First-principles data

* PtCu4In in P-6m2: MACE-MPA-0 (machine-learned potential) (remark: without LO-TO splitting) top zone-centre optical mode 220 cm⁻¹